Simulation summary

According to hybrid DFT (HSE06), the As_Se defect in α-GeSe (Pnma) has an As–Ge nearest-neighbour bond length for charge 0 of 2.49 Å, an As displacement from the ideal lattice site, charge state 0 of 0.13 Å, an As–Ge nearest-neighbour bond length for charge -1 of 2.48 Å and an As displacement from the ideal lattice site, charge state -1 of 0.19 Å.